Calculated properties

According to HSE06, a complex of a vacant O site and a N substitutional on O in beta-Ga2O3 in #12 (at O sites with 3 Ga neighbors (average 1.91 Å) and 4 Ga neighbors (average 2.01 Å), spin moment 0 μB in the +1 charge state and 1 μB in the 0 charge state, with the +1 charge state in a metastable structure) (remark: one charge is never the lowest (negative U); one vibration describes it poorly; the host also self-traps holes; from an extrapolated curve; such barriers missed their lab check, and real ones can be far lower) has a hole capture barrier from Marcus theory (initial charge state 0) of 0.19 eV.
At the HSE06 level, interstitial Mo in alpha-Al2O3 in R-3c (net spin 3 μB at charge +3 and 2 μB at charge +2) (remark: the same atoms are lower as another defect; such energies were too low in their lab check) shows a vertical photoluminescence energy for electron capture at charge +3 of 3.82 eV, a Franck-Condon photoionization energy for electron release from charge +2 of 6.56 eV, a vertical emission energy for radiative hole capture at charge state +2 of 1.55 eV and a vertical hole photoionization energy of the defect in charge state +3 of 4.29 eV.
According to RPBE, a 2-atom Mn cluster on TiN(111), with a full layer of F in the places of the next N (lowest form found, unreacted with the surface) (remark: the same calculation in r2SCAN+rVV10 missed its lab check; an idealized termination) has a cluster binding energy per atom with respect to atoms in vacuum (> 0 if bound) of 0.49 eV.
According to r2SCAN+rVV10, the etch step HCl(g) → Cl (on 1 Cu) + H (on 1 O), with the surface's Cu-Cu formed, and Cu-Cu parted (HCl splitting its H-Cl bond, starting over Cu and O) on bare Cu2O(111) (1.24 nm² cell) (remark: the surface is metastable, as it has a lower form; charges from the smooth valence density) has a combined Bader charge of the atoms originally in the gas phase, with the products still adsorbed of 0.09 e.
At the B3LYP-D4/C-PCM level, neutral hydrolysis in water of the Y–O bond in the Y silicate cluster model Y(OH)2(H2O)–OSi(OH)3 (hydrolytic cleavage in neat water with 3 additional explicit waters) (remark: this method missed its lab check; the metal has fewer neighbors than in many solids, so may react far more easily than its film; the metal may hold too few waters; ωB97M-V's barriers on metals are below measured ones; forms with a further bridge, which can be much lower, were left out) shows a Gibbs free energy increase at 25 °C between the two points that define the ωB97M-V barrier of 29.2 kJ/mol.
According to HSE06-D3(BJ)//r2SCAN+rVV10 with a CCSD(T) cluster correction, the etch step (*Ge)2(*GeH)Ge(SH) + HCl(g) → (*Ge)2(*GeH)GeCl + H2S(g) (HCl replacing SH) on germanium (100)-(2×1) surface whose dimers each carry one SH and one H, with SH always on the same side of the row (the Ge whose 2.27 Å bond is severed, initially bonded to S (2.27 Å) and Ge (2.45, 2.46, 2.51 Å), simulation cell of 1.28 nm²) (remark: not checked against measurements) has an adsorption energy ΔE_ads of the unreacted species (more negative = more strongly bound) of -0.30 eV, an energy of reaction for infinitely separated reactants and products of -0.14 eV, an E(adsorbed products) − E(separated reactants) of -0.38 eV and an E_des of the gaseous product of 0.24 eV.
According to B2GP-PLYP-D3(BJ)//ωB97X-D3(BJ), the gas-phase dissociation Te(NHMe)(NEtMe) → Te(NHMe) + NEtMe (remark: not checked against measurements) has a bond cleavage energy at 0 K of 1.79 eV.
At the r2SCAN level, an In atom (bonded to 5 O; 2.89 Å from the defect) at interstitial H (charge -1; as H on metal; nearest metals Ga at 1.6 Å, In at 2.9 Å, In at 3.1 Å, Zn at 3.2 Å and In at 3.3 Å) in amorphous In-Ga-Zn oxide (In:Ga:Zn = 10:1:1) (remark: such values missed their lab check, which had only other elements; a learned potential made the glass; the structure isn't a minimum in HSE06; usually not the lowest form at this charge) shows a C_Q (e²qQ/h) of ¹¹⁵In of 289 MHz and an EFG tensor asymmetry of 0.19.
According to r2SCAN, a complex of a Si substitutional on Hf and a Si substitutional on Hf in ferroelectric orthorhombic HfO2 (charge -2, C1 symmetry, local vibrational mode: the 6th highest of 7) (remark: may lie within the host's longitudinal optical band) has a squared amplitude of the normalized mass-weighted eigenvector on an O atom close to the defect of 0.28, a fraction of the mode's kinetic energy on one O atom 1.68 Å from the defect Si atom of 0.12, a fraction of the mode's kinetic energy on the defect Si atom that is farther from its nearest O of 0.08, a fraction of the mode's kinetic energy on one O atom 1.69 Å from the defect Si atom of 0.06, a fractional contribution to the mode's kinetic energy from the defect silicon atom whose nearest oxygen neighbour is closer of 0.05 and a fraction of the mode's kinetic energy on one O atom 1.66 Å from the defect Si atom of 0.04.
At the r2SCAN on HSE06 geometries level, Mg on Si's site next to P on Si's site in beta-Si3N4 in P63/m (charge 0, spin 1/2, about C1 symmetry, nucleus: P with 4 N at 1.57 to 1.69 Å, part of the defect, 3.56 Å from the atom with the most spin) (remark: the isotropic part lacks core polarization) shows an isotropic ³¹P hyperfine coupling constant of -5.46 MHz and an anisotropic part of the ³¹P hyperfine tensor, (A∥ − a_iso)/2 of 0.86 MHz.
According to r2SCAN, an O atom (neighbours Ga at 1.87 Å (which has 4 O), Ga at 1.99 Å (5 O), In at 2.06 Å (4 O); 3.91 Å from the defect) at an O vacancy (charge 0; the missing O was bonded to 3 Ga; nearest metals Ga at 1.4 Å, Ga at 1.9 Å, Ga at 2.3 Å, In at 3.4 Å and Ga at 3.7 Å) in amorphous InGaO_x (In/Ga = 1/1) (remark: not checked against measurements; a learned potential made the glass; with the core hole its sign may differ) has an initial-state O 1s binding energy relative to the average for oxygen in the defect-free film of -0.36 eV and an O 1s binding energy shift without final-state effects, relative to the same atom in the absence of the defect of -0.68 eV.
At the optB88-vdW on rev-vdW-DF2 geometries level, an ordered monolayer of the phosphonic acid C12H24F3O3P (R-PO(OH)2 → RPO3H* + ½ H2, R = 12,12,12-trifluorododecyl) on Ir(111) (clean surface) (grafting density 4.49 molecules/nm², 2 per simulation cell) (remark: this kind of calculation missed its lab check; such changes were mostly too negative; noisy by about 0.05 eV) shows a work function change upon coating of -0.30 eV.